First-principles data

compound, symmetry, method, remark, mixing enthalpy with respect to Cm Sc₃Ga₂AlN₆ and Cm Sc₃B₂AlN₆ [meV per atom]
Sc₃GaBAlN₆, Cm, r2SCAN, doubtful: it includes the strain energy of another functional's geometry, 36.08